DFT results

formula, case, method, remark, decimal log of the ratio of uptake rates on WC(0001) and on Si3N4 at 250 °C, decimal log of the ratio of uptake rates on WC(0001) and on Si3N4 at 400 °C, decimal log of the ratio of uptake rates on WC(0001) and on Si3N4 at 550 °C
"bare WC(0001), ending in W versus amorphous Si3N4 with 4.3 NH2 and 4.3 NH per nm²", "initial uptake of MoF6 with no inhibitor, precursor partial pressure 10 Pa", transition-state theory on rev-vdW-DF2//r²SCAN+rVV10 (no better than guessing on published processes), "this method missed its lab check on sticking probabilities; first steps on ideal surfaces, not a film's selectivity; one patch of a glass that a learned potential made; the slab has a lower form; this approach missed its lab check on selectivity; uptake on WC(0001) may be too high", 2.2, 2.9, 3.3